Simulation summary

Formula & Space group & System & Functional & Remark & Result \\
\hline
Al1 As1 Ga1 N1 & #17 & Sb incorporated on the As sublattice (Sb$_{\mathrm{As}}$), 1 in 8 & r²SCAN & - & ΔE$_{sub}$ 1.75 eV \\
intermetallic BaCaMgAu$_{2}$ & #119 & neutral Au vacancy (V$_{\mathrm{Au}}$), 25-atom cell & r²SCAN & - & electronic DOS in a window of about ±0.4 eV centered on the Fermi energy 0.618 states/eV per atom \\
SrMg2I6 & C2/m & sheet, 2 layers & r2SCAN+D3(BJ) & - & CBM depth below vacuum 2.70 eV \\
intermetallic VSn & #139 & - & PBEsol & - & atomic volume 18.6 Å³/atom \\
VMnRuCo & F-43m & - & PBEsol & - & electronic DOS in a window of about ±0.2 eV centered on the Fermi energy 0.660 states/eV per atom; average Fermi velocity 2.682 10⁵ m/s; degree of spin polarisation around E$_{F}$ 46.32 %; isotropic shear modulus μ (Hill approximation) 90.95 GPa; Hill Young's modulus E$_{H}$ 241.2 GPa; single-crystal elastic constant C11 311.1 GPa \\
Al4GaInAs6 & Pm, #6 & neutral antisite In on the Al sublattice (In(Al)) (site 2 of 4), supercell of 24 atoms & DD-PBE0 & - & calculated width of the largest electronic gap close to E$_{F}$ 1.615 eV; calculated HOMO-LUMO energy gap ΔE$_{HL}$ 1.615 eV \\
intermetallic TiAl$_{2}$ & #141 & Bi incorporated on the Ti sublattice (Bi$_{\mathrm{Ti}}$), 1 in 8 & LDA & doubtful: it includes the strain energy of another functional's geometry & ΔE$_{sub}$ 3.41 eV \\
intermetallic V$_{3}$W$_{2}$Mo$_{3}$ & #71 & (010) face, 10.9 Å film & r2SCAN+SOC & - & electronic DOS in a window of about ±0.2 eV centered on the Fermi energy 0.694 states/eV per atom \\
Pd2P & P31m & - & EV93 & - & electronic DOS in a window of about ±0.4 eV centered on the Fermi energy 0.516 states/eV per atom \\
silver cadmium tin selenide Ag$_{2}$CdSnSe$_{4}$ & #121 & P incorporated on the Se sublattice (P$_{\mathrm{Se}}$), 1 in 20 & LDA & doubtful: it includes the strain energy of another functional's geometry & ΔE$_{sub}$ 1.02 eV \\
zirconium tin sulfide ZrSnS$_{4}$ & #31 & sheet, 1 layer & HSE12s & - & ionization potential 7.37 eV \\
intermetallic SrCaPtAl & #160 & (11-20) face, 10.8 Å film & PBEsol & - & electronic DOS in a window of about ±0.2 eV centered on the Fermi energy 0.776 states/eV per atom \\
Mg3Nb6O11 & P-3m1 & Zn substituting for Mg (4-fold site), 1 in 6 & PBEsol & - & ΔE$_{sub}$ 2.52 eV \\
intermetallic Ba$_{2}$MgAu$_{6}$Al & #166 & (10-10) face, 7.9 Å film & r²SCAN & - & workfunction 3.68 eV \\
Po3 Ra1 & #127 & Sb incorporated on the Po sublattice (Sb$_{\mathrm{Po}}$) (6-fold site), 1 in 24 & PBEsol & doubtful & ΔE$_{sub}$ 0.85 eV \\
Cd6 S1 Se2 Te3 & #25 & neutral Te-on-Cd antisite defect (Te$_{\mathrm{Cd}}$) (site 1 of 4), 24-atom cell, from the pure elements & PET-OMat-S (machine-learned potential) & - & ΔE$_{f}$ 2.35 eV \\
Y3PtGa3Sn2 & P31m & neutral C interstitial, 27-atom cell, from the pure elements & r2SCAN+SOC & doubtful: it includes the strain energy of another functional's geometry & ΔE$_{f}$ 1.45 eV \\
zinc iridium fluoride ZnIrF$_{6}$ & #148 & Fe incorporated on the Ir sublattice (Fe$_{\mathrm{Ir}}$), 1 in 4 & r²SCAN & - & lattice parameter along the a axis 5.018 Å; c-axis length 13.77 Å; ⟨d$_{NN}$⟩ (dopant site, 6-fold coordination) 1.947 Å; relative change in volume per atom 0.650 % \\
barium magnesium germanide BaMgGe & #198 & (110) face, 15.3 Å film & PBEsol & - & surface energy γ 0.62 J m⁻² \\
magnesium hafnium arsenide MgHfAs$_{2}$ & #160 & - & BEEF-vdW & - & electronic DOS in a window of about ±0.2 eV centered on the Fermi energy 0.232 states/eV per atom; average Fermi velocity 6.085 10⁵ m/s \\
TiRh3 & Pm-3m & Bi substituting for Ti, 25% Bi & PBEsol+SOC & - & electronic DOS in a window of about ±0.4 eV centered on the Fermi energy 0.830 states/eV per atom \\
aluminum antimonate (AlSbO$_{4}$) & #12 & - & HSE06 & - & mean interatomic distance between aluminum and its 6 nearest neighbouring atoms 1.926 Å \\
intermetallic Ru$_{2}$Ir$_{2}$CuAl$_{3}$ & #166 & - & PBEsol+DMFT & - & max. long-lived d moment (PM state) 0.194 μB; max. d-shell μ$_{inst}$ 1.447 μB; quasiparticle mass enhancement 1/Z 1.183 \\
cesium strontium lead selenide Cs$_{2}$SrPb$_{2}$Se$_{4}$ & #12 & (010) face, 8.6 Å film & HSE06 & - & CBM depth below vacuum 2.17 eV \\
intermetallic Mo$_{2}$Ru$_{3}$Co$_{2}$ & #156 & - & r²SCAN & - & lattice parameter along the a axis 2.710 Å; c-axis length 29.74 Å \\
ZrOsAs & P-62m & - & PBEsol & - & formation enthalpy -0.69 eV/atom \\
hafnium zirconium nitride Hf$_{2}$Zr$_{2}$N$_{3}$ & #12 & - & PET-MAD-S 1.6 (machine-learned potential) & - & isotropic shear modulus μ (Hill approximation) 122.2 GPa; Hill Young's modulus E$_{H}$ 302.5 GPa; ν$_{H}$ 0.238; polycrystalline longitudinal elastic wave velocity v$_{l}$ 5.918 km s⁻¹; speed of sound (shear waves, polycrystal) 3.470 km s⁻¹; Debye temperature (elastic) 479.9 K \\
Ag2Zn2TeO6 & C2/m & (010) surface, 9.2 Å film & N12-SX & - & ionization potential 5.74 eV \\
Hf$_{2}$CSe MAX phase & - & - & HSEsol & - & calculated band gap 0.00 eV \\
intermetallic Co$_{2}$AgAl$_{3}$ & #123 & (110) face, 8.0 Å film & PBEsol & - & surface energy γ 1.88 J m⁻² \\
strontium palladium germanide SrPdGe$_{3}$ & #107 & Cd incorporated on the Pd sublattice (Cd$_{\mathrm{Pd}}$), 1 in 5 & r2SCAN+SOC & - & electronic DOS in a window of about ±0.4 eV centered on the Fermi energy 0.297 states/eV per atom \\
Bi1 Cu1 S2 Se1 Sr1 & #63 & - & AM05 & doubtful: it includes the strain energy of another functional's geometry & formation enthalpy -0.85 eV/atom \\